Calculated properties

r²SCAN gives a Zn atom (bonded to 4 O; 3.26 Å from the defect) at an O vacancy (charge 0; the missing O was bonded to 4 Zn; nearest metals Zn at 1.6 Å, Zn at 1.7 Å, Zn at 1.7 Å, Zn at 2.0 Å and Zn at 3.1 Å) in amorphous Ga-Zn-O with Ga:Zn = 1:5 (remark: not checked against measurements; a learned potential made the glass; with the core hole its sign may differ) an initial-state contribution to the Zn 1s binding energy shift from the average over Zn atoms in the defect-free film of 0.31 eV and a defect-induced initial-state shift in the Zn 1s binding energy of the same atom of 0.04 eV.

r²SCAN gives a Zn atom (neighbours O at 1.95, 1.98 and 2.02 Å; H at 1.75 Å; nearest metal Zn at 3.11 Å; 1.75 Å from the defect) at interstitial H (charge -1; as H on metal; nearest metals Zn at 1.7 Å, In at 1.9 Å, Zn at 2.9 Å, Zn at 3.4 Å and Ga at 3.5 Å) in amorphous mixed oxide of indium, gallium and zinc in the atomic proportions 2:1:3 (remark: not checked against measurements; a learned potential made the glass; usually not the lowest form at this charge; includes a lasting rearrangement of the glass; without the cell's charged background, about 0.2 eV higher per unit of positive charge; with the core hole its sign may differ) an initial-state contribution to the Zn 1s binding energy shift from the average over Zn atoms in the defect-free film of 0.83 eV and a defect-induced initial-state shift in the Zn 1s binding energy of the same atom of 0.52 eV.

r²SCAN predicts that a Zn atom (bonded to 3 O and 1 H; to 4 O without the defect; 1.74 Å from the defect) at interstitial H (charge -1; as H on metal; nearest metals Zn at 1.7 Å, Zn at 1.7 Å, Zn at 1.7 Å, Zn at 3.3 Å and Zn at 3.4 Å) in amorphous In-Zn-O with In:Zn = 1:5 (remark: not checked against measurements; a learned potential made the glass; usually not the lowest form at this charge; without the cell's charged background, about 0.2 eV higher per unit of positive charge; with the core hole its sign may differ) has an initial-state contribution to the Zn 1s binding energy shift from the average over Zn atoms in the defect-free film of 0.77 eV and a defect-induced initial-state shift in the Zn 1s binding energy of the same atom of 0.66 eV.

r²SCAN predicts that a Zn atom (neighbours O at 1.90, 1.96 and 2.00 Å; H at 1.64 Å; nearest metal Zn at 2.70 Å; 1.64 Å from the defect) at an O vacancy with one H 3.1 Å away (charge -1; as H on metal; the missing O was bonded to 1 In, 1 Ga and 2 Zn; the metals nearest to the vacant site are In at 1.7 Å, In at 2.1 Å, Zn at 2.2 Å, Ga at 2.7 Å and Zn at 3.2 Å) in amorphous In-Ga-Zn oxide (In:Ga:Zn = 1:1:2) (remark: not checked against measurements; a learned potential made the glass; metals trap two of the electrons, and in HSE06 such forms are almost never as stable as charge +1; includes a lasting rearrangement of the glass; without the cell's charged background, about 0.2 eV higher per unit of positive charge; with the core hole its sign may differ) has an initial-state contribution to the Zn 1s binding energy shift from the average over Zn atoms in the defect-free film of 0.27 eV and a defect-induced initial-state shift in the Zn 1s binding energy of the same atom of 0.09 eV.

r²SCAN predicts that a Zn atom (bonded to 4 O; 3.72 Å from the defect) at interstitial H (charge -1; as a hydroxyl; nearest metals Zn at 2.3 Å, Ga at 2.6 Å, In at 2.7 Å, In at 2.7 Å and In at 2.8 Å) in amorphous mixed oxide of indium, gallium and zinc in the atomic proportions 1:2:1 (remark: not checked against measurements; a learned potential made the glass; metals trap two of the electrons, and in HSE06 such forms are almost never as stable as charge +1; includes a lasting rearrangement of the glass; without the cell's charged background, about 0.2 eV higher per unit of positive charge; with the core hole its sign may differ) has an initial-state contribution to the Zn 1s binding energy shift from the average over Zn atoms in the defect-free film of 0.46 eV and a defect-induced initial-state shift in the Zn 1s binding energy of the same atom of 0.04 eV.

r²SCAN gives a Zn atom (bonded to 4 O; 2.90 Å from the defect) (the lower in shift of 2 such) at interstitial H (charge -1; as H on metal; nearest metals Zn at 1.6 Å, Zn at 1.8 Å, Ga at 2.8 Å, Zn at 2.9 Å and Zn at 2.9 Å) in amorphous Ga-Zn oxide (Ga:Zn = 1:1) (remark: not checked against measurements; a learned potential made the glass; usually not the lowest form at this charge; without the cell's charged background, about 0.2 eV higher per unit of positive charge; with the core hole its sign may differ) an initial-state contribution to the Zn 1s binding energy shift from the average over Zn atoms in the defect-free film of -0.05 eV and a defect-induced initial-state shift in the Zn 1s binding energy of the same atom of -0.09 eV.

r²SCAN gives a Zn atom (bonded to 3 O and 1 H; to 4 O without the defect; 1.76 Å from the defect) at an O vacancy holding two H (charge 0; as two H on metals; the missing O was bonded to 1 In and 2 Zn; nearest metals Zn at 1.9 Å, In at 2.1 Å, Zn at 2.1 Å, Zn at 2.8 Å and Zn at 3.0 Å) in amorphous In-Ga-Zn oxide (In:Ga:Zn = 5:1:6) (remark: not checked against measurements; a learned potential made the glass; includes a lasting rearrangement of the glass; with the core hole its sign may differ) an initial-state contribution to the Zn 1s binding energy shift from the average over Zn atoms in the defect-free film of 0.79 eV and a defect-induced initial-state shift in the Zn 1s binding energy of the same atom of 0.70 eV.

r²SCAN predicts that a Zn atom (bonded to 4 O and 1 H; to 4 O without the defect; 1.93 Å from the defect) at an O vacancy holding one H (charge -1; as H on metal; the missing O was bonded to 1 In, 1 Ga and 1 Zn; nearest metals Ga at 1.8 Å, Zn at 1.9 Å, Zn at 2.5 Å, In at 2.7 Å and Ga at 3.6 Å) in amorphous mixed oxide of indium, gallium and zinc in the atomic proportions 2:1:2 (remark: not checked against measurements; a learned potential made the glass; it may ionize in a larger cell; metals trap two of the electrons, and in HSE06 such forms are almost never as stable as charge +1; without the cell's charged background, about 0.2 eV higher per unit of positive charge; with the core hole its sign may differ) has an initial-state contribution to the Zn 1s binding energy shift from the average over Zn atoms in the defect-free film of 0.39 eV and a defect-induced initial-state shift in the Zn 1s binding energy of the same atom of -0.34 eV.

r²SCAN gives a Zn atom (bonded to 4 O; 2.37 Å from the defect) at interstitial H (charge -1; as a hydroxyl; nearest metals Zn at 2.4 Å, Zn at 2.5 Å, In at 2.7 Å, In at 2.8 Å and In at 3.0 Å) in amorphous In-Zn-O with In:Zn = 2:1 (remark: not checked against measurements; a learned potential made the glass; metals trap two of the electrons, and in HSE06 such forms are almost never as stable as charge +1; includes a lasting rearrangement of the glass; without the cell's charged background, about 0.2 eV higher per unit of positive charge; with the core hole its sign may differ) an initial-state contribution to the Zn 1s binding energy shift from the average over Zn atoms in the defect-free film of -0.09 eV and a defect-induced initial-state shift in the Zn 1s binding energy of the same atom of -0.06 eV.

r²SCAN predicts that a Zn atom (bonded to 4 O; 3.44 Å from the defect) at an O vacancy holding one H (charge -1; as H on metal; the missing O was bonded to 2 In, 1 Ga and 1 Zn; nearest metals Ga at 2.1 Å, In at 2.2 Å, Zn at 2.2 Å, In at 2.4 Å and Zn at 3.2 Å) in amorphous In-Ga-Zn oxide (In:Ga:Zn = 1:3:2) (remark: not checked against measurements; a learned potential made the glass; it may ionize in a larger cell; metals trap two of the electrons, and in HSE06 such forms are almost never as stable as charge +1; without the cell's charged background, about 0.2 eV higher per unit of positive charge; with the core hole its sign may differ) has an initial-state contribution to the Zn 1s binding energy shift from the average over Zn atoms in the defect-free film of -0.31 eV and a defect-induced initial-state shift in the Zn 1s binding energy of the same atom of 0.10 eV.

r²SCAN gives a Zn atom (bonded to 4 O; 2.59 Å from the defect) at interstitial H (charge -1; as H on metal; nearest metals Zn at 1.6 Å, Zn at 1.7 Å, Zn at 2.0 Å, Zn at 2.6 Å and Zn at 3.4 Å) in amorphous In-Zn-O with In:Zn = 1:3 (remark: not checked against measurements; a learned potential made the glass; usually not the lowest form at this charge; without the cell's charged background, about 0.2 eV higher per unit of positive charge; with the core hole its sign may differ) an initial-state contribution to the Zn 1s binding energy shift from the average over Zn atoms in the defect-free film of 0.01 eV and a defect-induced initial-state shift in the Zn 1s binding energy of the same atom of 0.08 eV.

r²SCAN gives a Zn atom (neighbours O at 1.97, 2.04, 2.09 and 2.25 Å; H at 1.73 Å; nearest metal Zn at 3.16 Å; 1.73 Å from the defect) at interstitial H (charge -1; as H on metal; nearest metals Zn at 1.7 Å, In at 2.0 Å, Ga at 3.0 Å, In at 3.3 Å and Zn at 3.4 Å) in amorphous mixed oxide of indium, gallium and zinc in the atomic proportions 3:2:1 (remark: not checked against measurements; a learned potential made the glass; usually not the lowest form at this charge; includes a lasting rearrangement of the glass; without the cell's charged background, about 0.2 eV higher per unit of positive charge; with the core hole its sign may differ) an initial-state contribution to the Zn 1s binding energy shift from the average over Zn atoms in the defect-free film of 0.11 eV and a defect-induced initial-state shift in the Zn 1s binding energy of the same atom of 0.06 eV.

r²SCAN gives a Zn atom (bonded to 5 O; 2.53 Å from the defect) at interstitial H (charge +1; as a hydroxyl; nearest metals Zn at 2.4 Å, In at 2.5 Å, Zn at 2.5 Å, In at 2.6 Å and Zn at 2.7 Å) in amorphous mixed oxide of indium, gallium and zinc in the atomic proportions 1:1:4 (remark: not checked against measurements; a learned potential made the glass; includes a lasting rearrangement of the glass; without the cell's charged background, about 0.2 eV higher per unit of positive charge; with the core hole its sign may differ) an initial-state contribution to the Zn 1s binding energy shift from the average over Zn atoms in the defect-free film of -0.40 eV and a defect-induced initial-state shift in the Zn 1s binding energy of the same atom of 0.18 eV.

r²SCAN gives a Zn atom (bonded to 3 O; to 4 O without the defect; 1.63 Å from the defect) at an O vacancy with one H 2.9 Å away (charge -1; as H on metal; the missing O was bonded to 1 In and 3 Zn; the metals nearest to the vacant site are Zn at 1.5 Å, Zn at 1.6 Å, Zn at 1.9 Å, In at 2.7 Å and In at 2.9 Å) in amorphous In-Zn-O with In:Zn = 1:2 (remark: not checked against measurements; a learned potential made the glass; metals trap two of the electrons, and in HSE06 such forms are almost never as stable as charge +1; without the cell's charged background, about 0.2 eV higher per unit of positive charge; with the core hole its sign may differ) an initial-state contribution to the Zn 1s binding energy shift from the average over Zn atoms in the defect-free film of 0.79 eV and a defect-induced initial-state shift in the Zn 1s binding energy of the same atom of 0.97 eV.

r²SCAN gives a Zn atom (bonded to 5 O; to 4 O without the defect; 3.09 Å from the defect) at an O vacancy with one H 2.8 Å away (charge -1; as H on metal; the missing O was bonded to 3 Ga; the metals nearest to the vacant site are Ga at 1.5 Å, Ga at 1.6 Å, Ga at 2.3 Å, Ga at 2.9 Å and Ga at 3.1 Å) in amorphous Ga-Zn-O with Ga:Zn = 5:1 (remark: not checked against measurements; a learned potential made the glass; metals trap two of the electrons; without the cell's charged background, about 0.2 eV higher per unit of positive charge; with the core hole its sign may differ) an initial-state contribution to the Zn 1s binding energy shift from the average over Zn atoms in the defect-free film of 0.01 eV and a defect-induced initial-state shift in the Zn 1s binding energy of the same atom of -0.03 eV.

r²SCAN predicts that a Zn atom (bonded to 5 O; 3.00 Å from the defect) at an O vacancy (charge +2; the missing O was bonded to 2 In and 1 Zn; nearest metals Zn at 2.3 Å, In at 2.3 Å, In at 2.5 Å, Zn at 3.0 Å and Zn at 3.1 Å) in amorphous In-Zn-O with In:Zn = 5:1 (remark: not checked against measurements; a learned potential made the glass; without the cell's charged background, about 0.2 eV higher per unit of positive charge; with the core hole its sign may differ) has an initial-state contribution to the Zn 1s binding energy shift from the average over Zn atoms in the defect-free film of -0.13 eV and a defect-induced initial-state shift in the Zn 1s binding energy of the same atom of 0.06 eV.

r²SCAN gives a Zn atom (bonded to 4 O; to 5 O without the defect; 3.13 Å from the defect) at an O vacancy with one H 3.0 Å away (charge -1; as H on metal; the missing O was bonded to 2 Ga and 2 Zn; the metals nearest to the vacant site are Ga at 1.1 Å, Ga at 1.7 Å, Zn at 2.5 Å, Ga at 3.2 Å and Zn at 3.4 Å) in amorphous Ga-Zn-O with Ga:Zn = 2:1 (remark: not checked against measurements; a learned potential made the glass; metals trap two of the electrons; includes a lasting rearrangement of the glass; without the cell's charged background, about 0.2 eV higher per unit of positive charge; with the core hole its sign may differ) an initial-state contribution to the Zn 1s binding energy shift from the average over Zn atoms in the defect-free film of -0.49 eV and a defect-induced initial-state shift in the Zn 1s binding energy of the same atom of -0.07 eV.

r²SCAN predicts that a Zn atom (bonded to 4 O; 3.41 Å from the defect) at an O vacancy with one H 4.0 Å away (charge +1; as H on metal; the missing O was bonded to 1 In and 2 Zn; the metals nearest to the vacant site are Zn at 1.8 Å, In at 2.2 Å, Zn at 2.3 Å, In at 2.8 Å and Ga at 3.1 Å) in amorphous InGaZnO<sub>4</sub> quenched at 270 K/ps (remark: not checked against measurements; a learned potential made the glass; includes a lasting rearrangement of the glass; without the cell's charged background, about 0.2 eV higher per unit of positive charge; with the core hole its sign may differ) has an initial-state contribution to the Zn 1s binding energy shift from the average over Zn atoms in the defect-free film of -0.04 eV and a defect-induced initial-state shift in the Zn 1s binding energy of the same atom of 0.03 eV.

r²SCAN predicts that a Zn atom (bonded to 4 O; 3.47 Å from the defect) at an O vacancy with one H 4.2 Å away (charge +1; as H on metal; the missing O was bonded to 3 In and 1 Zn; the metals nearest to the vacant site are In at 2.0 Å, In at 2.3 Å, In at 2.5 Å, Zn at 2.6 Å and Zn at 2.6 Å) in amorphous In-Zn-O with In:Zn = 1:1 (remark: not checked against measurements; a learned potential made the glass; without the cell's charged background, about 0.2 eV higher per unit of positive charge; with the core hole its sign may differ) has an initial-state contribution to the Zn 1s binding energy shift from the average over Zn atoms in the defect-free film of 0.28 eV and a defect-induced initial-state shift in the Zn 1s binding energy of the same atom of 0.06 eV.

r²SCAN gives a Zn atom (bonded to 3 O; to 4 O without the defect; 3.92 Å from the defect) at interstitial H (charge -1; as a hydroxyl; nearest metals Zn at 2.4 Å, Zn at 2.4 Å, Zn at 2.7 Å, Zn at 2.9 Å and Ga at 3.3 Å) in amorphous Ga-Zn-O with Ga:Zn = 1:2 (remark: not checked against measurements; a learned potential made the glass; metals trap two of the electrons, and in HSE06 such forms are almost never as stable as charge +1; includes a lasting rearrangement of the glass; without the cell's charged background, about 0.2 eV higher per unit of positive charge; with the core hole its sign may differ) an initial-state contribution to the Zn 1s binding energy shift from the average over Zn atoms in the defect-free film of 0.70 eV and a defect-induced initial-state shift in the Zn 1s binding energy of the same atom of 0.68 eV.

r²SCAN predicts that a Zn atom (with a share of the trapped electrons; neighbours O at 1.96, 2.00 and 2.17 Å; nearest metal Zn at 2.57 Å; 1.63 Å from the defect) at an O vacancy (charge 0; the missing O was bonded to 4 Zn; nearest metals Zn at 1.6 Å, Zn at 1.8 Å, Zn at 1.9 Å, Zn at 2.6 Å and Ga at 3.5 Å) in amorphous mixed oxide of indium, gallium and zinc in the atomic proportions 1:3:6 (remark: not checked against measurements; a learned potential made the glass; with the core hole its sign may differ) has an initial-state contribution to the Zn 1s binding energy shift from the average over Zn atoms in the defect-free film of 0.72 eV and a defect-induced initial-state shift in the Zn 1s binding energy of the same atom of 0.89 eV.